First-principles data

| Formula | Symmetry | lab value | Method | Formation energy per atom [eV/atom] |
|---|---|---|---|---|
| rhombohedral Th₃N₄ | R3̄m, No. 166 | formation enthalpy -1298 kJ/mol (298 K) | r²SCAN | -1.84 |
| hexagonal MnO | P6̄m2, No. 187 | MnO (manganosite, Fm-3m): formation enthalpy -92 kcal/mol (298 K) | r²SCAN+U | -1.91 |
| beta-BeO | - | BeO (P63mc): formation enthalpy -3.16 eV/atom (298 K) | PBE | -2.72 |
| cubic Be₇Ni₁₆Ta₆ | Fm3̄m, No. 225 | - | r²SCAN | -0.39 |